First-principles data

N at a Σ3(110) twist GB in bcc W (one solute atom per 0.85 nm²) was studied in r2SCAN (remark: not checked against measurements), where its free-surface segregation energy from an interstitial site in bulk W (negative if bound) (solute at its most stable site on either fracture surface) equals -3.49 eV.

Within optB88-vdW on rev-vdW-DF2 geometries, an ordered monolayer of the phosphonic acid C11H25O4P (R-PO(OH)2 → RPO3H* + ½ H2, R = 11-hydroxyundecyl) on pristine (111) facet of Ir (5.24 molecules per nm², 1 per cell) (remark: this kind of calculation missed its lab check; such changes were mostly too negative; noisy by about 0.05 eV) is found to have a change in work function on coating of -2.31 eV.

trisilylamine adsorbed on bare bixbyite In2O3(111) (coverage 0.56 per nm², intact) was studied in ωB97M-V//r2SCAN+rVV10 (remark: not checked against measurements; at best metastable, as a reacted form is lower in r2SCAN+rVV10), where its adsorption energy (negative if bound) equals -1.47 eV.

Within r2SCAN on r2SCAN+rVV10 geometries, 2H-MoSe2 (P63/mmc) doped on the Se site to I/(I + Se) = 6.25% (2.0×10²¹ cm⁻³) (bulk layered crystal, periodic array of neutral dopants, at the undoped r2SCAN+rVV10 lattice, no spin-orbit coupling) (remark: not checked against measurements) is found to have an energy of the conduction valley at 0.25 of the way from K to H relative to the band edge (undoped host) of 0.179 eV, a change on doping in the energy of the conduction valley at 0.25 of the way from K to H relative to the band edge of 0.238 eV, a depth of the valence valley at K below the valence band edge (undoped host) of 0.323 eV and a change on doping in the depth of the valence valley at K below the valence band edge of -0.016 eV.

Within rev-vdW-DF2, CN on RuAl(110) with mixed Al/Ru termination (1.01 nm² cell) (remark: lies above a mixture of thinner and denser layers in rev-vdW-DF2) is found to have a work function (8.9 per nm²) of 7.10 eV and a mean Bader charge per adsorbate (8.9 per nm²) of -0.84 e.

An O atom (bonded to 1 Mo at 2.01 Å and 2 Hf at 2.03 to 2.05 Å; 2.9 Å from the defect's centre; 1.9 Å into the monoclinic HfO2(010) from the electrode's outer plane) at N on O's site (1.7 Å into the monoclinic HfO2(010) from the electrode's outer plane) in a stack of monoclinic HfO2(010) between Mo(110) electrodes with 5.6 more O per nm² was studied in LAK ΔSCF on r2SCAN geometries (remark: atoms' shifts narrowly missed their lab check; one small model of the interface), where its core-level O 1s binding-energy shift (relative to the same atom without the defect) equals -0.11 eV.

a parallel bilayer of MgBr2 on SnSe2 midway between AbC AbC and AbC BcA stacking (sites lettered from the bottom, anions in capitals, strained to a common lattice) was studied in optB86b-vdW (remark: not checked against measurements), where its electrostatic potential step (vacuum above minus below) equals 124.0 mV.

A nearest-neighbor Mn_Ga–Li_i pair in alpha-GaN (charge 0, spin 5/2, about Cs symmetry, nucleus: N with 1 Li at 1.94 Å, 3 Ga at 1.94 to 1.95 Å and 1 Mn at 2.15 Å, 2.15 Å from the atom with the most spin) was studied in HSE06, where its net p spin on the atom (in its PAW sphere) equals 0.018 electrons.

Within DD-RSH-CAM, the point defect Cd_Zn in ZnMgO2 (space group Pmc21) (an ordered alloy) (remark: a charge may not be stable; a further charge may be stable) is found to have a highest stable charge of 1 e.

An O atom (bonded to 2 Ga and 1 Zn at 1.85 to 2.01 Å) in amorphous Ga-Zn-O with Ga:Zn = 1:2 (defect-free, quenched sample 4) was studied in r2SCAN (remark: such values missed their lab check; a learned potential made the glass), where its quadrupole coupling C_Q of ¹⁷O equals 4.22 MHz and its field-gradient asymmetry η equals 0.35.

a 4-atom In cluster on monolayer 1T-PtSe2 (lowest flat-lying form) was studied in r2SCAN+rVV10, where its shortest In-In distance within the cluster equals 3.05 Å, its shortest distance to a surface Se atom equals 2.78 Å, its net Bader charge on the cluster equals 1.37 e, its net Hirshfeld spin moment on the cluster equals 0.0 μB and its adhesion energy against the free cluster frozen in this shape (positive if bound) equals 3.76 eV.

Within r2SCAN+rVV10, initially bare ZrN(100) with 1.2 N per nm² removed and 3 F put in place of each (0.84 nm² cell) (remark: from a provisional projection) is found to have a mean F-Zr ICOHP (added F bonded to 2 Zr) of -3.34 eV and a mean F-Zr bond order ICOBI (added F bonded to 2 Zr) of 0.38.

A vanadium-for-molybdenum substitution in MoP (space group P-6m2) (rich limits set by the pure elements or spontaneous vacancies, ignoring other compounds) was studied in PBEsol on r2SCAN geometries (remark: not checked against measurements), where its solution energy (Mo-rich, V from bulk V) equals -0.33 eV and its solution energy (P-rich, V from bulk V) equals -1.86 eV.

gas-phase silyl group transfer between RhCl3 and Si2Cl6 producing Rh(SiCl3)Cl2 and SiCl4 was studied in ωB97X-D3(BJ), where its Si-Si distance (reacting bond in the second reactant) equals 2.31 Å, its Si-Si Mayer bond order (reacting bond in the second reactant) equals 0.90 and its Hirshfeld charge on the Si at the reaction site in the second reactant equals 0.24 e.

A vanadium-for-silicon substitution in 3C-SiC (space group F-43m) (3C polytype, charge -1, spin 1, about Td symmetry) was studied in HSE06, where its net spin on all the C atoms equals 0.01 electrons, its net spin on all the Si atoms equals 0.13 electrons and its net spin on all the V atoms equals 1.87 electrons.

Within HSE06 on r2SCAN+rVV10 geometries, 2H-WSe2 (P63/mmc) doped on the Se site to Br/(Br + Se) = 6.25% (2.0×10²¹ cm⁻³) (bulk layered crystal, periodic array of neutral dopants, at the undoped r2SCAN+rVV10 lattice, no spin-orbit coupling) (remark: not checked against measurements; the sampled k-points may miss some valleys) is found to have a Fermi level above the conduction band edge (undoped host with as many electrons in jellium) of 0.314 eV.

The band of the bend of OH bonded to Hf and Si (one mode per cell) at the reacting site after the step Hf-O-H* + SiMe3(NMe2) → Hf-O-SiMe3* + HNMe2 (earlier: HfCl4 binds at O-H and loses Cl as HCl, then H2O replaces the grafted group's Cl with OH, releasing HCl (three times)) on hydroxylated α-cristobalite SiO2(101) (single silanols, 4.9 OH/nm²) (1.6 nm² cell) was studied in r2SCAN+rVV10 (remark: such values missed their lab check in r2SCAN+rVV10; the product may have lower forms), where its harmonic wavenumber equals 996 cm-1.

Within harmonic transition-state theory on optB88-vdW//rev-vdW-DF2, the reaction CNH* → NH* + C* on Al/Cu-terminated θ-CuAl2(101) (remark: the same calculation in rev-vdW-DF2 missed its lab check on barriers; the surface itself rearranges) is found to have a log10 of the backward rate constant in s⁻¹ (300 °C, per site at unit coverages) of -1.3.

Within r2SCAN, sulfur interstitial migration in WN (space group Pm-3m) (at rest S takes a site of N and pushes that atom out) (remark: not checked against measurements; the lowest interstitial has a host atom off its site, which may take a high barrier to reach; in the undisturbed crystal it would dissolve less, bind to vacancies more strongly and perhaps move faster; a lower path may have been missed) is found to have a migration barrier for diffusion in three dimensions (without zero-point energy) of 4.83 eV and a migration barrier for diffusion in three dimensions (with zero-point energy) of 4.81 eV.

CHCCHCC* → CHCC* + CHC* on Al-terminated NiAl(100) was studied in harmonic transition-state theory on RPBE//rev-vdW-DF2 (remark: the barrier may be too low, as DFT didn't follow the whole path), where its log10 of the forward rate constant in s⁻¹ (200 °C) equals -3.5, its log10 of the forward rate constant in s⁻¹ (300 °C) equals -0.6, its log10 of the forward rate constant in s⁻¹ (400 °C) equals 1.4 and its log10 of the backward rate constant in s⁻¹ (300 °C, per site at unit coverages) equals 0.4.

A nearest-neighbor C_O–F_O pair in ZrHfO4 (space group Pc) (polar orthorhombic phase, Hf and Zr in alternate (001) planes, charge -2, spin 1/2, on the O site with 1 Hf and 2 Zr at a mean 2.11 Å and the O site with 2 Hf and 2 Zr at a mean 2.19 Å, about C1 symmetry, nucleus: O with 2 Zr at 2.01 to 2.20 Å and 1 Hf at 2.08 Å, 2.2 Å from the atom with the most spin) was studied in PBEsol on HSE06 geometries, where its isotropic ¹⁷O hyperfine coupling a equals -4.16 MHz, its axial ¹⁷O hyperfine coupling b (A∥ = a + 2b) equals -3.15 MHz, its quadrupole coupling eQVzz/h of ¹⁷O equals 1.58 MHz and its net spin on the atom (in its Voronoi cell) equals 0.051 electrons.

The point defect Au_Al in wurtzite AlN (space group P63mc) (charge +1, spin 3/2, about C3v symmetry, nucleus: Al with 4 N at 1.88 to 1.89 Å, 3.14 Å from the atom with the most spin, mean of 3 alike) was studied in PBEsol on HSE06 geometries (remark: the isotropic part lacks core polarization), where its isotropic ²⁷Al hyperfine coupling a equals -1.42 MHz and its axial ²⁷Al hyperfine coupling b (A∥ = a + 2b) equals 0.55 MHz.

the reaction Pt(acac)2(g) + 3/4 CH3CH2OH(g) → Pt(s) + 7/4 Hacac(g) + 3/4 CH3CHO(g) + 3/8 C2H4(g) + 1/2 CO(g) (Hacac: acetylacetone (enol), acac: acetylacetonate) was studied in r2SCAN+rVV10//rev-vdW-DF2 (remark: this method missed its lab check, putting depositions too far uphill), where its electronic reaction energy equals 0.08 eV, its reaction free energy with each gas at 1 bar (200 °C) equals -1.49 eV, its reaction free energy with each gas at 1 bar (300 °C) equals -1.77 eV and its reaction free energy with each gas at 1 bar (400 °C) equals -2.05 eV.

The point defect P_In in cubic InP (space group F-43m) (charge +1, spin 1/2, about C3v symmetry, nucleus: In with 4 P at 2.54 to 2.61 Å, 6.44 Å from the atom with the most spin, mean of 3 alike) was studied in PBEsol on HSE06 geometries (remark: its structure isn't quite that of the measured centre), where its net spin on the atom (in its Voronoi cell) equals 0.016 electrons.